DFT results

formula & system & method & remark & mean tilt angle θ of the tails relative to the surface normal [deg] \\
\hline
uncoated W$_{2}$N(001) in the tetragonal β-Mo$_{2}$N structure type & ordered monolayer of the phosphonic acid C18H39O3P (R-PO(OH)2 → RPO3H* + ½ H2, R = octadecyl), coverage 3.64 molecules nm⁻², 2 per surface cell & rev-vdW-DF2 & this kind of calculation missed its lab check; such tilts were far too large & 52.5 \\
pristine α-Al$_{2}$O$_{3}$(1-102) & ordered monolayer of the alcohol C8H18O (R-OH → RO* + H*, R = octyl, H* on a surface anion), coverage 2.74 molecules nm⁻², 2 per surface cell & rev-vdW-DF2 & this kind of calculation missed its lab check; such tilts were far too large & 63 \\
bare rutile SnO$_{2}$(110) & ordered monolayer of the carboxylic acid C13H26O2 (R-COOH → RCOO* + H*, R = dodecyl, H* on a surface anion), coverage 4.66 molecules nm⁻², 2 per surface cell & rev-vdW-DF2 & this kind of calculation missed its lab check; sensitive to the slab's thickness; such tilts were far too large; not every molecule is bonded to the surface; protons moved, so the layer isn't quite the equation's product & 38.5 \\
bare tetragonal SrTiO3(001), TiO2-ended & ordered monolayer of the sulfonic acid C8H18O3S (R-SO3H → RSO3* + H*, R = octyl, H* on a surface anion), 2.2 molecules per nm², 2 per cell & rev-vdW-DF2 & this kind of calculation missed its lab check; such tilts were far too large & 68 \\
bare rutile TiO2(110) & ordered monolayer of the phosphonic acid C12H24F3O3P (R-PO(OH)2 → RPO3H* + H*, R = 12,12,12-trifluorododecyl, H* on a surface anion), 3.49 molecules per nm², 2 per cell & rev-vdW-DF2 & this kind of calculation missed its lab check; sensitive to the slab's thickness; such tilts were far too large; protons moved, so the layer isn't quite the equation's product & 50.5 \\
bare TiN(100) & ordered monolayer of the thiol C11H25NS (R-SH → RS* + ½ H2, R = 11-aminoundecyl), 3.2 molecules per nm², 2 per cell & rev-vdW-DF2 & this kind of calculation missed its lab check; such tilts were far too large & 56 \\
bare β-Ga$_{2}$O$_{3}$(010) & ordered monolayer of the carboxylic acid C9H18O2 (R-COOH → RCOO* + H*, R = octyl, H* on a surface anion), coverage 4.37 molecules nm⁻², 3 per surface cell & rev-vdW-DF2 & this kind of calculation missed its lab check; such tilts were far too large & 41.3 \\
bare MgO(100) & ordered monolayer of the carboxylic acid C11H5F17O2 (R-COOH → RCOO* + H*, R = 1H,1H,2H,2H-perfluorodecyl, H* on a surface anion), 3.25 molecules per nm², 2 per cell & rev-vdW-DF2 & this kind of calculation missed its lab check; such tilts were far too large & 32.5 \\
bare CoSi2(111), ending in a Si-Co-Si trilayer & ordered monolayer of the carboxylic acid C5H10O2 (R-COOH → RCOO* + ½ H2, R = butyl), coverage 5.47 molecules nm⁻², 2 per surface cell & rev-vdW-DF2 & this kind of calculation missed its lab check; such tilts were far too large; includes a rearrangement of the surface & 35.5 \\
pristine (0001) facet of Ti & ordered monolayer of the amine C4H11N (R-NH2 → RNH2*, R = butyl), coverage 5.39 molecules nm⁻², 2 per surface cell & rev-vdW-DF2 & this kind of calculation missed its lab check; r2SCAN+rVV10's magnetism here may be an artefact; such tilts were far too large; without spin, though the layer may be magnetic & 4.5 \\
clean AlN(10-10) & ordered monolayer of the amine C8H19N (R-NH2 → RNH2*, R = octyl), coverage 2.59 molecules nm⁻², 2 per surface cell & rev-vdW-DF2 & this kind of calculation missed its lab check; such tilts were far too large; protons moved, so the layer isn't quite the equation's product & 64 \\
bare TiC(100) & ordered monolayer of the phosphonic acid C8H19O3P (R-PO(OH)2 → RPO3H* + ½ H2, R = octyl), 4.29 molecules per nm², 2 per cell & rev-vdW-DF2 & this kind of calculation missed its lab check; such tilts were far too large & 43.5 \\
pristine (10-10) facet of Ru & ordered monolayer of the phosphonic acid C4H11O3P (R-PO(OH)2 → RPO3H* + ½ H2, R = butyl), coverage 3.49 molecules nm⁻², 2 per surface cell & rev-vdW-DF2 & this kind of calculation missed its lab check; such tilts were far too large & 38 \\
clean RuAl(110) & ordered monolayer of the amine C8H19N (R-NH2 → RNH2*, R = octyl), coverage 5.32 molecules nm⁻², 2 per surface cell & rev-vdW-DF2 & this kind of calculation missed its lab check; r2SCAN+rVV10's magnetism here may be an artefact; such tilts were far too large & 19.5 \\
bare β-Mo2N(001) & ordered monolayer of the thiol C12H26S (R-SH → RS* + ½ H2, R = dodecyl), 3.69 molecules per nm², 2 per cell & rev-vdW-DF2 & this kind of calculation missed its lab check; r2SCAN+rVV10's magnetism here may be an artefact; such tilts were far too large & 48.5 \\
bare GaN(10-10) & ordered monolayer of the thiol C11H22S (R-SH → RS* + H*, R = undec-10-enyl, H* on a surface anion), 2.43 molecules per nm², 2 per cell & rev-vdW-DF2 & this kind of calculation missed its lab check; such tilts were far too large & 66 \\